At the TPSS level, ZnCdGa4O8 (#216) (remark: doubtful) shows a hole effective mass (harmonic mean over directions) of 2.198 m₀. At the PBE level, YSc3HfZrO10 (#8) shows a hole effective mass (harmonic mean over directions) of 1.740 m₀ and a ΔH_mix relative to Y4HfZrO10 (Amm2) and Sc4HfZrO10 (Amm2) of 14.35 meV atom⁻¹.